chalcopyrite-type ZnSiP$_{2}$, temperature: 300, mass of: Zn, mass: 112.4 / Boltzmann equation in r2SCAN+rVV10, with Zn's mass set to 112.4 / share of the lattice thermal conductivity that is tunnelling between modes at 300 K by the Boltzmann equation in r2SCAN, with one element's mass changed 0.47 % / share of the heat-carrying phonons' scattering that is by four-phonon collisions at 300 K by the Boltzmann equation in r2SCAN, with one element's mass changed 7.4 % / free path beyond which half of the heat is carried at 300 K by the Boltzmann equation in r2SCAN, with one element's mass changed 770.6 nm / lattice thermal conductivity along a at 300 K by the Boltzmann equation in r2SCAN, with one element's mass changed 24.83 W/(m K) / lattice thermal conductivity along b at 300 K by the Boltzmann equation in r2SCAN, with one element's mass changed 24.83 W/(m K) / lattice thermal conductivity along c at 300 K by the Boltzmann equation in r2SCAN, with one element's mass changed 24.49 W/(m K)
double perovskite Ca$_{2}$MnReO$_{6}$ / DFT-r2SCAN / density 5.93 g/cm³ / energy above competing phases 5 meV/atom / cohesive energy 5.71 eV/atom